[r²SCAN] HfTi2Nb6Mo in R-3m, (11-20) surface: E_surf = 2.08 J/m2
[r²SCAN] Cs8CdIn10 in P4/nnc: E_f = -0.25 eV per atom
[r²SCAN] B1 YSb: theoretical density = 5.84 g/cm3, energy above the lowest-energy combination of other phases = -307 meV atom⁻¹, cohesive energy per atom = 4.73 eV per atom, total density of states (TDOS) at E_F = 0.11 per eV per atom; vs experimental value: density 5.97 g/cm³ (298 K), cohesive energy 911 kJ/mol (heats of formation)
[r²SCAN] AgAuZn2 in I-4m2: bulk elastic modulus = 121 GPa